First-principles data

According to r2SCAN, MgZr5In3 (space group No. 193) has a bulk modulus of 97 GPa. According to r2SCAN, ZrFeNiSi2 (space group I-4m2) has a bulk modulus of 167 GPa.